Relaxed structures from a DFT study of As on O's site in Al2O3 (R-3c)

They can include metastable forms and reference structures, such as a clean host or a free molecule. Learned potentials proposed many of the starting structures, and made any amorphous part.

A periodic cell (Al76AsO113, charge -1), relaxed in HSE06:
190
Lattice="4.7596 10.9917 -4.3321 7.1393 -9.6178 -4.3321 -11.8989 -1.374 -4.3321" pbc="T T T"
Al -0.004 -0.014 -11.096
Al 0.013 -2.764 -10.612
Al -2.372 1.379 -10.596
Al 2.371 1.371 -10.59
O -3.117 -5.386 -9.757
O -0.911 -4.14 -9.77
O -3.077 -2.875 -9.782
O 1.656 -2.867 -9.754
O -0.704 -1.284 -9.807
O -3.299 0.005 -9.767
O 1.472 -0.016 -9.762
O -0.704 1.272 -9.791
O -3.102 2.873 -9.766
O -0.92 4.124 -9.756
O -3.113 5.386 -9.751
O 4.03 -1.264 -9.743
O 6.188 0.021 -9.713
O 4.004 1.261 -9.726
O 1.65 2.853 -9.749
Al -2.352 -1.361 -8.955
Al -4.764 -5.495 -8.903
Al 0.013 -5.486 -8.913
Al 2.395 -1.39 -8.906
Al 7.138 -1.361 -8.906
Al 0.004 2.747 -8.921
Al 4.745 2.744 -8.882
Al -4.761 2.75 -8.909
Al -2.394 6.869 -8.906
Al -2.383 -4.154 -8.458
Al 0.056 -0.006 -8.47
Al -4.764 -8.243 -8.422
Al 2.401 -4.129 -8.431
Al -4.722 -0.012 -8.389
Al 4.764 0.007 -8.405
Al 9.524 -0.001 -8.439
Al -2.385 4.135 -8.436
Al 2.38 4.106 -8.418
Al -4.764 8.235 -8.432
O -3.834 -1.503 -7.707
O -1.564 -0.138 -7.737
O -4.024 1.555 -7.666
O -3.839 -9.626 -7.591
O -6.41 -8.352 -7.582
O -1.69 -8.349 -7.573
O -4.038 -6.766 -7.579
O 0.699 -6.739 -7.557
O -6.224 -5.499 -7.587
O -1.468 -5.5 -7.576
O -4.037 -4.261 -7.6
O 0.754 -4.253 -7.591
O 5.502 -4.217 -7.581
O -1.561 -2.718 -7.634
O -6.428 -2.648 -7.59
O 3.128 -2.637 -7.586
O 7.871 -2.632 -7.585
O 0.966 -1.386 -7.604
O 5.687 -1.372 -7.577
O 10.449 -1.383 -7.6
O -6.394 -0.12 -7.56
O 3.122 -0.113 -7.573
O 7.871 -0.108 -7.581
O 0.764 1.493 -7.618
O 5.481 1.489 -7.564
O 10.248 1.486 -7.591
O 3.305 2.748 -7.571
O 8.062 2.749 -7.572
O -6.225 2.754 -7.574
O -1.423 2.779 -7.623
O -4.027 4.03 -7.594
O 0.741 4.018 -7.575
O 5.48 4.018 -7.562
O -6.407 5.605 -7.588
O -1.653 5.606 -7.577
O 3.107 5.602 -7.578
O -3.846 6.865 -7.585
O 0.921 6.853 -7.571
O -6.404 8.124 -7.601
O -1.677 8.119 -7.564
O -4.043 9.724 -7.58
O 3.306 -5.467 -7.541
Al -2.263 1.375 -6.868
Al -4.781 -2.77 -6.751
Al 0.108 -2.779 -6.752
Al 9.526 -2.743 -6.757
Al -7.14 -6.87 -6.741
Al -2.4 -6.868 -6.727
Al 2.353 -6.826 -6.691
Al 4.772 -2.742 -6.738
Al -7.143 1.384 -6.733
Al 2.385 1.369 -6.736
Al 7.137 1.378 -6.723
Al -4.755 5.485 -6.74
Al -0.002 5.499 -6.731
Al 4.757 5.5 -6.731
Al -2.411 9.604 -6.705
Al -4.764 -5.502 -6.259
Al -0.019 -5.509 -6.253
Al -2.246 -1.701 -6.332
Al -7.193 -1.397 -6.271
Al 2.402 -1.366 -6.254
Al 7.152 -1.369 -6.256
Al -9.531 2.753 -6.262
Al 0.048 2.778 -6.259
Al -2.378 6.874 -6.262
Al 2.375 6.884 -6.251
Al 7.136 6.868 -6.257
Al 2.378 -9.589 -6.208
Al 4.763 -5.487 -6.24
Al -4.713 2.72 -6.236
Al 4.765 2.75 -6.243
O -3.33 -2.92 -5.461
O -0.613 -1.558 -5.457
O -0.804 1.436 -5.451
O 4.034 -9.726 -5.396
O 1.623 -8.123 -5.355
O 6.417 -8.118 -5.399
O -0.932 -6.879 -5.405
O 3.838 -6.841 -5.371
O -3.114 -5.644 -5.408
O 1.636 -5.605 -5.399
O 6.417 -5.598 -5.408
O -5.516 -4.049 -5.415
O -0.721 -4.032 -5.412
O 4.045 -4.004 -5.405
O -8.099 -2.767 -5.421
O 1.512 -2.778 -5.433
O 6.224 -2.743 -5.418
O -5.627 -1.593 -5.37
O -10.256 -1.493 -5.418
O 4.042 -1.483 -5.416
As -3.183 -0.02 -5.415
O -7.899 0.109 -5.415
O 1.662 0.113 -5.417
O 6.41 0.114 -5.427
O -10.443 1.378 -5.412
O -5.802 1.435 -5.376
O 3.847 1.373 -5.404
O 6.406 2.635 -5.419
O -7.917 2.664 -5.399
O 1.69 2.651 -5.421
O -3.104 2.766 -5.379
O -5.479 4.232 -5.416
O 4.035 4.238 -5.41
O -0.707 4.259 -5.413
O -3.297 5.527 -5.407
O 1.468 5.504 -5.409
O 6.215 5.499 -5.415
O -0.725 6.771 -5.415
O 4.029 6.757 -5.424
O 6.399 8.345 -5.425
O 1.654 8.355 -5.403
O 3.836 9.609 -5.412
Al 4.76 -8.235 -4.566
Al -2.378 -4.175 -4.556
Al 2.393 -4.132 -4.566
Al -9.539 -0.012 -4.575
Al -0.036 0.023 -4.597
Al 4.777 0.003 -4.575
Al 2.392 4.129 -4.57
Al -2.362 4.172 -4.57
Al 4.754 8.243 -4.585
Al -5.109 -0.047 -4.5
Al 2.37 -6.877 -4.066
Al -4.773 -2.776 -4.08
Al 0.009 -2.751 -4.1
Al 4.756 -2.751 -4.096
Al -7.226 1.443 -4.081
Al 2.379 1.374 -4.093
Al 0.014 5.507 -4.092
Al 4.767 5.492 -4.087
Al -2.432 1.473 -3.961
O 0.92 -4.122 -3.25
O -1.667 -2.85 -3.269
O 3.107 -2.865 -3.251
O 0.734 -1.269 -3.261
O 3.298 -0.006 -3.251
O 3.109 5.386 -3.257
O 3.101 -5.381 -3.242
O -6.334 0.036 -3.197
O -1.399 0.039 -3.165
O 0.752 1.274 -3.239
O -1.633 2.903 -3.208
O 3.112 2.863 -3.246
O 0.928 4.126 -3.248
O -4.145 -1.325 -3.123
O -4.093 1.322 -3.093
Al 2.36 -1.386 -2.416
Al -2.409 -1.349 -2.441
Al 0.018 2.747 -2.396
Al -0.002 -0.002 -1.922

A periodic cell (Al76AsO113, charge +2, net moment 1 μB), relaxed in HSE06:
190
Lattice="4.7596 10.9917 -4.3321 7.1393 -9.6178 -4.3321 -11.8989 -1.374 -4.3321" pbc="T T T"
Al 0.011 -0.006 -11.06
Al -0.005 -2.747 -10.574
Al -2.366 1.364 -10.586
Al 2.386 1.376 -10.566
O -3.107 -2.859 -9.752
O 4.028 -1.258 -9.752
O -3.299 -0.003 -9.755
O 6.211 0.021 -9.755
O -3.091 2.853 -9.77
O -3.097 5.375 -9.758
O -3.078 -5.367 -9.712
O -0.915 -4.128 -9.74
O 1.646 -2.851 -9.745
O -0.728 -1.259 -9.742
O 1.456 0.005 -9.733
O -0.724 1.264 -9.741
O 4.031 1.262 -9.729
O 1.651 2.861 -9.733
O -0.918 4.116 -9.749
O -3.172 -8.197 -9.574
Al 0.036 -5.47 -8.869
Al -2.381 -1.373 -8.915
Al 2.379 -1.365 -8.908
Al 7.139 -1.302 -8.91
Al -4.748 2.737 -8.934
Al 0.003 2.748 -8.905
Al 4.764 2.751 -8.907
Al -2.372 6.86 -8.921
Al -4.735 -5.409 -8.836
Al -4.676 -8.26 -8.452
Al -2.351 -4.107 -8.406
Al 2.354 -4.085 -8.429
Al -4.763 -0.013 -8.441
Al 0.003 0.002 -8.416
Al 4.75 0.01 -8.428
Al 9.526 -0.008 -8.402
Al -2.387 4.124 -8.444
Al 2.385 4.123 -8.415
Al -4.749 8.222 -8.409
O -3.822 -9.638 -7.57
O -6.367 -8.342 -7.645
O -4.034 -6.741 -7.573
O 0.727 -6.75 -7.56
O -6.206 -5.491 -7.594
O -1.451 -5.496 -7.567
O 3.227 -5.457 -7.587
O -4.012 -4.218 -7.567
O 0.718 -4.221 -7.573
O 5.409 -4.216 -7.621
O -6.407 -2.644 -7.589
O -1.646 -2.625 -7.575
O 3.1 -2.619 -7.583
O 7.855 -2.601 -7.594
O -3.837 -1.379 -7.591
O 0.916 -1.369 -7.572
O 5.681 -1.362 -7.593
O 10.44 -1.387 -7.572
O -6.414 -0.123 -7.595
O -1.65 -0.105 -7.576
O 3.111 -0.112 -7.585
O 7.868 -0.092 -7.587
O -4.045 1.48 -7.623
O 5.487 1.488 -7.582
O 10.254 1.483 -7.576
O -6.23 2.732 -7.586
O -1.456 2.755 -7.584
O 3.288 2.751 -7.552
O 8.077 2.756 -7.586
O -4.043 4.006 -7.607
O 0.731 4.008 -7.562
O 5.49 4.003 -7.585
O -6.414 5.597 -7.573
O -1.655 5.604 -7.591
O 3.103 5.612 -7.557
O -3.836 6.859 -7.587
O 0.925 6.867 -7.573
O -6.412 8.121 -7.579
O -1.656 8.13 -7.592
O -4.023 9.715 -7.569
O -1.61 -8.366 -7.528
O 0.726 1.496 -7.548
Al -7.12 -6.879 -6.762
Al -2.401 1.384 -6.82
Al -0.009 5.493 -6.791
Al -2.374 -6.873 -6.727
Al 2.355 -6.868 -6.736
Al -4.762 -2.748 -6.738
Al 0 -2.743 -6.731
Al 4.744 -2.711 -6.735
Al 9.508 -2.747 -6.733
Al -7.113 1.339 -6.734
Al 2.387 1.353 -6.749
Al 7.144 1.387 -6.745
Al -4.761 5.489 -6.744
Al 4.771 5.489 -6.744
Al -2.384 9.611 -6.736
Al 2.367 -9.609 -6.266
Al 4.647 -5.454 -6.293
Al -7.143 -1.392 -6.265
Al -2.392 -1.387 -6.273
Al 2.377 -1.382 -6.268
Al 7.139 -1.357 -6.26
Al -4.802 2.75 -6.297
Al 4.775 2.731 -6.276
Al -2.405 6.888 -6.287
Al 7.15 6.85 -6.254
Al -4.751 -5.506 -6.234
Al -0.005 -5.496 -6.236
Al -0.011 2.759 -6.246
Al 2.38 6.879 -6.25
Al -9.352 2.746 -6.087
O 6.451 -5.461 -5.505
O -3.158 0.092 -5.451
O -3.157 2.631 -5.498
O -0.741 6.821 -5.461
O 4.034 -9.726 -5.425
O 6.423 -8.219 -5.415
O 1.655 -8.128 -5.414
O -0.924 -6.865 -5.391
O 3.845 -6.863 -5.422
O -3.106 -5.61 -5.399
O 1.651 -5.606 -5.405
O -5.48 -4.021 -5.413
O -0.735 -4.01 -5.4
O 4.02 -3.994 -5.417
O -8.049 -2.77 -5.426
O -3.306 -2.749 -5.411
O 1.448 -2.746 -5.41
O 6.219 -2.73 -5.422
O -10.189 -1.521 -5.38
O -5.502 -1.51 -5.425
O -0.75 -1.489 -5.402
O 4.027 -1.481 -5.42
O -7.852 0.107 -5.418
O 1.663 0.113 -5.441
O 6.407 0.118 -5.424
O -5.677 1.355 -5.432
O -0.93 1.393 -5.36
O 3.821 1.389 -5.404
O -7.766 2.64 -5.369
O 6.414 2.631 -5.432
O -5.487 4.242 -5.424
O 4.077 4.228 -5.427
O -0.769 4.253 -5.404
O -3.32 5.511 -5.439
O 1.437 5.486 -5.372
O 6.223 5.489 -5.416
O 4.025 6.737 -5.398
O 6.415 8.336 -5.406
O 1.647 8.365 -5.412
O 3.829 9.572 -5.398
O 1.598 2.693 -5.291
Al -2.388 -4.12 -4.569
Al 2.372 -4.121 -4.566
Al 0.033 -0.061 -4.617
Al -4.827 -0.042 -4.584
Al 4.762 -0.005 -4.578
Al -2.465 4.123 -4.627
Al 2.498 4.156 -4.63
Al 4.75 -8.251 -4.546
Al -9.465 -0.024 -4.526
Al 4.768 8.204 -4.546
Al -2.596 1.338 -4.25
Al -0.114 5.682 -4.213
Al 2.378 -6.864 -4.089
Al -4.762 -2.758 -4.092
Al -0.01 -2.793 -4.081
Al 4.76 -2.746 -4.095
Al -7.12 1.379 -4.062
Al 2.403 1.366 -4.08
Al 4.788 5.495 -4.084
O 3.12 -5.39 -3.253
O 3.118 -2.879 -3.255
O -4.031 -1.261 -3.259
O -6.234 -0.02 -3.254
O 3.312 -0.018 -3.251
O 0.804 1.022 -3.258
O -4.115 1.243 -3.275
O -1.991 2.797 -3.316
O 0.927 -4.142 -3.245
O -1.662 -2.841 -3.238
O 0.721 -1.353 -3.216
O -1.462 0.136 -3.227
O 3.076 2.885 -3.218
O 3.084 5.351 -3.237
Al -0.622 1.888 -2.788
As 0.372 3.894 -2.695
Al -2.403 -1.361 -2.39
Al 2.427 -1.419 -2.41
Al 0.122 -0.209 -1.835

A periodic cell (Al76AsO113, charge +4, net moment 1 μB), relaxed in HSE06:
190
Lattice="4.7596 10.9917 -4.3321 7.1393 -9.6178 -4.3321 -11.8989 -1.374 -4.3321" pbc="T T T"
Al 0.004 0.055 -11.024
Al -2.4 1.388 -10.59
Al 2.386 1.366 -10.584
O -3.062 -2.884 -9.79
O -3.314 0.016 -9.751
O -3.121 2.87 -9.759
O -0.93 4.122 -9.751
O -3.121 -5.461 -9.694
O -0.956 -4.213 -9.663
O 1.683 -2.841 -9.703
O 4.059 -1.26 -9.744
O -0.773 -1.231 -9.689
O 1.444 0.01 -9.723
O 6.236 0.01 -9.747
O 4.032 1.247 -9.739
O -0.747 1.271 -9.743
O 1.643 2.845 -9.739
O -3.09 5.385 -9.747
Al -0.009 -2.763 -9.086
Al 0.021 -5.592 -8.906
Al -4.793 -5.525 -8.888
Al 7.142 -1.369 -8.907
Al -2.448 -1.341 -8.914
Al 2.44 -1.33 -8.92
Al -4.763 2.745 -8.908
Al 4.753 2.729 -8.897
Al -0.011 2.769 -8.908
Al -2.36 6.868 -8.9
Al 9.437 0.143 -8.566
Al -4.743 8.229 -8.462
Al -4.75 -8.251 -8.421
Al -2.4 -4.212 -8.351
Al 2.455 -4.115 -8.418
Al -4.769 0.015 -8.422
Al 4.78 0.003 -8.424
Al -0.037 0.066 -8.402
Al -2.388 4.126 -8.42
Al 2.371 4.092 -8.417
O 0.695 -4.099 -7.7
O -1.522 -2.683 -7.693
O 0.82 -1.468 -7.694
O -3.838 -9.619 -7.576
O -6.415 -8.367 -7.586
O -1.65 -8.371 -7.574
O -4.041 -6.768 -7.574
O 0.729 -6.733 -7.571
O -6.216 -5.498 -7.58
O 3.304 -5.483 -7.573
O -4.025 -4.237 -7.568
O 5.501 -4.228 -7.59
O -6.397 -2.636 -7.575
O 3.121 -2.617 -7.556
O 7.905 -2.642 -7.575
O -3.807 -1.401 -7.588
O 5.712 -1.369 -7.581
O -6.402 -0.119 -7.579
O -1.671 -0.114 -7.553
O 3.087 -0.128 -7.575
O 7.911 -0.107 -7.59
O 10.262 1.439 -7.584
O -4.037 1.49 -7.584
O 0.722 1.487 -7.566
O 5.491 1.479 -7.577
O -6.224 2.748 -7.586
O 3.301 2.735 -7.568
O 8.067 2.747 -7.595
O -1.46 2.756 -7.591
O -4.041 4.02 -7.583
O 0.726 4.011 -7.58
O 5.479 4.004 -7.591
O -6.35 5.53 -7.633
O -1.649 5.616 -7.583
O 3.091 5.611 -7.604
O -3.85 6.872 -7.581
O 0.953 6.899 -7.574
O -1.646 8.133 -7.584
O -6.37 8.234 -7.576
O -4.037 9.712 -7.581
O -1.445 -5.53 -7.525
As -7.454 6.872 -7.471
Al 4.723 5.429 -6.755
Al -7.13 -6.876 -6.738
Al -2.403 -6.911 -6.724
Al 2.388 -6.857 -6.74
Al -4.759 -2.757 -6.732
Al 4.796 -2.748 -6.739
Al -7.125 1.364 -6.74
Al -2.393 1.407 -6.744
Al 2.372 1.374 -6.735
Al 7.138 1.38 -6.737
Al -4.739 5.504 -6.709
Al -0.011 5.488 -6.745
Al -2.382 9.614 -6.744
Al 9.407 -2.916 -6.593
Al 0.007 -2.749 -6.616
Al 2.343 -9.589 -6.27
Al 4.77 -5.487 -6.271
Al -7.115 -1.371 -6.252
Al 7.146 -1.368 -6.261
Al 4.753 2.72 -6.251
Al -4.763 2.758 -6.264
Al -0.003 2.759 -6.264
Al -2.36 6.877 -6.263
Al -0.038 -5.56 -6.224
Al -4.767 -5.507 -6.248
Al 2.452 -1.377 -6.24
Al -2.409 -1.314 -6.238
Al -9.517 2.668 -6.246
Al 2.316 6.839 -6.242
Al 7.195 6.827 -6.241
Al 4.757 8.252 -6.082
O 4.021 -9.665 -5.463
O 3.989 6.744 -5.457
O 6.44 8.339 -5.461
O 1.638 -8.105 -5.419
O 6.396 -8.112 -5.418
O -0.939 -6.898 -5.392
O 3.815 -6.833 -5.416
O -3.12 -5.629 -5.417
O 1.616 -5.551 -5.413
O 6.409 -5.616 -5.419
O -5.461 -4.005 -5.406
O -0.729 -4.012 -5.413
O 4.06 -4.002 -5.427
O -8.045 -2.758 -5.425
O 6.246 -2.751 -5.414
O -3.237 -2.746 -5.415
O 1.464 -2.748 -5.416
O -10.235 -1.497 -5.433
O -5.46 -1.487 -5.42
O -0.728 -1.483 -5.417
O 4.066 -1.487 -5.408
O -7.861 0.097 -5.414
O -3.121 0.136 -5.41
O 1.624 0.057 -5.416
O 6.434 0.109 -5.413
O -10.449 1.337 -5.417
O -5.689 1.386 -5.412
O -0.937 1.398 -5.432
O 3.827 1.352 -5.413
O -7.877 2.604 -5.409
O 1.644 2.611 -5.407
O 6.402 2.633 -5.418
O -3.114 2.654 -5.419
O -5.483 4.245 -5.404
O -0.724 4.24 -5.419
O 4.012 4.225 -5.419
O -3.289 5.509 -5.411
O 1.451 5.478 -5.411
O 6.2 5.48 -5.443
O -0.704 6.766 -5.42
O 1.69 8.378 -5.381
Al 4.749 -8.174 -4.584
Al -2.409 -4.178 -4.588
Al 2.45 -4.119 -4.592
Al -9.51 -0.022 -4.564
Al -4.768 0.018 -4.579
Al 4.781 -0.001 -4.568
Al -0.032 0.062 -4.601
Al -2.363 4.126 -4.585
Al 2.363 4.1 -4.573
Al 0.006 -2.746 -4.217
Al 2.362 -6.873 -4.092
Al -4.763 -2.735 -4.092
Al 4.787 -2.74 -4.092
Al -7.147 1.348 -4.088
Al -2.402 1.409 -4.105
Al 2.396 1.366 -4.092
Al 0.002 5.492 -4.101
Al 4.761 5.456 -4.141
O 3.079 -5.369 -3.256
O 3.115 -2.875 -3.278
O -4.027 -1.256 -3.261
O -1.444 0.029 -3.296
O 3.31 -0.007 -3.261
O 0.733 1.236 -3.258
O -4.042 1.276 -3.253
O -1.652 2.87 -3.255
O -6.216 -0.001 -3.248
O 3.114 2.863 -3.25
O 0.938 4.122 -3.243
O 3.125 5.431 -3.238
O 0.816 -4.026 -3.133
O -1.523 -2.814 -3.141
O 0.696 -1.394 -3.135
Al -2.403 -1.291 -2.473
Al 2.458 -1.376 -2.417
Al -0.009 2.765 -2.412
Al 0.021 0.086 -1.919
O -0.943 -1.308 -1.152

A periodic cell (Al76AsO113, charge +5), relaxed in HSE06:
190
Lattice="4.7596 10.9917 -4.3321 7.1393 -9.6178 -4.3321 -11.8989 -1.374 -4.3321" pbc="T T T"
Al -0.009 0.052 -11.028
Al -2.407 1.389 -10.592
Al 2.382 1.367 -10.586
O -0.916 -4.146 -9.751
O -3.074 -2.896 -9.794
O -0.778 -1.33 -9.795
O -3.314 0.012 -9.757
O -3.123 2.871 -9.761
O -0.928 4.116 -9.753
O -3.107 -5.46 -9.69
O 1.68 -2.839 -9.711
O 4.062 -1.259 -9.746
O 1.431 -0.007 -9.735
O 6.234 0.016 -9.747
O -0.75 1.244 -9.741
O 4.026 1.247 -9.74
O 1.643 2.843 -9.742
O -3.086 5.384 -9.747
Al 0.017 -2.759 -9.018
Al 0.021 -5.579 -8.929
Al -4.793 -5.528 -8.886
Al -2.445 -1.354 -8.938
Al 7.126 -1.37 -8.907
Al 2.447 -1.334 -8.925
Al -4.761 2.745 -8.906
Al 4.75 2.731 -8.902
Al -0.008 2.768 -8.91
Al -2.347 6.862 -8.903
Al 9.38 0.183 -8.562
Al -4.71 8.227 -8.471
Al -4.747 -8.252 -8.419
Al -2.413 -4.198 -8.363
Al 2.463 -4.116 -8.416
Al -4.766 0.011 -8.42
Al 4.776 0.007 -8.424
Al -0.022 0.075 -8.403
Al -2.383 4.123 -8.421
Al 2.372 4.097 -8.415
O 0.693 -4.09 -7.708
O -1.515 -2.69 -7.706
O 0.795 -1.476 -7.715
O -3.841 -9.632 -7.577
O -6.413 -8.369 -7.583
O -1.651 -8.37 -7.578
O -4.037 -6.769 -7.575
O 0.729 -6.722 -7.58
O -6.216 -5.5 -7.58
O -1.438 -5.512 -7.558
O 3.306 -5.483 -7.576
O -4.027 -4.239 -7.569
O 5.5 -4.231 -7.591
O -6.397 -2.636 -7.574
O 3.114 -2.614 -7.555
O 7.896 -2.64 -7.581
O -3.799 -1.407 -7.594
O 5.704 -1.369 -7.581
O -6.4 -0.119 -7.579
O -1.659 -0.132 -7.584
O 3.077 -0.13 -7.577
O 7.892 -0.102 -7.583
O 10.257 1.435 -7.589
O -4.033 1.489 -7.587
O 0.728 1.488 -7.568
O 5.485 1.483 -7.578
O -6.222 2.75 -7.585
O -1.455 2.749 -7.595
O 3.302 2.742 -7.567
O 8.067 2.745 -7.6
O -4.041 4.023 -7.584
O 0.73 4.013 -7.58
O 5.483 4.004 -7.592
O -6.368 5.553 -7.596
O -1.644 5.614 -7.584
O 3.101 5.628 -7.58
As -7.445 6.865 -7.585
O -3.846 6.869 -7.581
O 0.96 6.906 -7.569
O -1.645 8.134 -7.586
O -6.37 8.179 -7.568
O -4.039 9.708 -7.58
Al -2.388 1.4 -6.751
Al 4.736 5.419 -6.758
Al -7.129 -6.876 -6.739
Al -2.398 -6.906 -6.732
Al 2.388 -6.855 -6.748
Al -4.759 -2.759 -6.734
Al 4.796 -2.751 -6.74
Al -7.123 1.362 -6.74
Al 2.374 1.377 -6.734
Al 7.127 1.388 -6.732
Al -4.709 5.505 -6.694
Al -0.006 5.489 -6.747
Al -2.38 9.616 -6.744
Al 9.383 -2.929 -6.602
Al 0.002 -2.748 -6.602
Al 2.335 -9.582 -6.279
Al 4.775 -5.487 -6.274
Al -7.11 -1.369 -6.252
Al 7.132 -1.366 -6.258
Al 4.751 2.72 -6.253
Al -4.756 2.755 -6.262
Al -0.002 2.759 -6.264
Al -2.35 6.881 -6.265
Al -0.035 -5.559 -6.234
Al -4.765 -5.51 -6.248
Al 2.463 -1.373 -6.231
Al -2.412 -1.317 -6.246
Al -9.516 2.66 -6.246
Al 7.202 6.829 -6.237
Al 2.315 6.852 -6.224
O 4.024 -9.652 -5.475
O 6.438 8.334 -5.452
O 1.636 -8.1 -5.424
O 6.397 -8.117 -5.414
O -0.94 -6.889 -5.398
O 3.813 -6.826 -5.418
O -3.112 -5.628 -5.416
O 6.412 -5.619 -5.418
O 1.615 -5.544 -5.415
O -5.454 -4.007 -5.405
O -0.731 -4.012 -5.414
O 4.064 -4.001 -5.43
O -8.039 -2.763 -5.427
O 6.247 -2.754 -5.415
O -3.232 -2.746 -5.416
O 1.463 -2.747 -5.416
O -10.236 -1.51 -5.419
O -5.456 -1.487 -5.422
O -0.73 -1.482 -5.418
O 4.07 -1.487 -5.405
O -7.86 0.099 -5.415
O -3.113 0.134 -5.416
O 1.623 0.052 -5.416
O 6.431 0.113 -5.411
O -10.448 1.332 -5.417
O -5.688 1.388 -5.415
O -0.936 1.39 -5.434
O 3.825 1.354 -5.413
O -7.875 2.611 -5.417
O 1.643 2.609 -5.405
O 6.4 2.638 -5.418
O -3.109 2.652 -5.422
O -0.72 4.239 -5.42
O 4.009 4.245 -5.422
O -5.478 4.252 -5.413
O -3.283 5.513 -5.408
O 1.454 5.484 -5.407
O 6.187 5.496 -5.427
O -0.703 6.765 -5.423
O 3.981 6.827 -5.366
O 1.682 8.396 -5.37
O 3.842 9.641 -5.412
Al 4.751 -8.157 -4.588
Al -2.414 -4.177 -4.585
Al 2.461 -4.122 -4.601
Al -9.506 -0.022 -4.564
Al -4.766 0.019 -4.585
Al 4.782 0.002 -4.565
Al -0.03 0.064 -4.597
Al -2.358 4.121 -4.586
Al 2.356 4.099 -4.574
Al 0.001 -2.748 -4.229
Al 2.362 -6.872 -4.098
Al -4.762 -2.733 -4.094
Al 4.791 -2.74 -4.09
Al -7.145 1.354 -4.09
Al -2.399 1.404 -4.103
Al 2.396 1.366 -4.09
Al 4.753 5.435 -4.132
Al -0.002 5.489 -4.104
O 3.071 -5.368 -3.254
O 3.11 -2.879 -3.279
O -4.029 -1.254 -3.263
O -6.218 0.002 -3.251
O -1.437 0.015 -3.274
O 3.31 -0.006 -3.259
O 0.735 1.227 -3.252
O -4.042 1.277 -3.259
O -1.649 2.865 -3.255
O 3.117 2.865 -3.254
O 0.939 4.123 -3.241
O 3.123 5.431 -3.239
O 0.793 -4.02 -3.114
O -1.516 -2.805 -3.124
O 0.694 -1.404 -3.124
Al -2.416 -1.297 -2.468
Al 2.465 -1.376 -2.418
Al -0.008 2.76 -2.412
Al 0.021 0.08 -1.902
Al 0.016 -2.737 -1.813
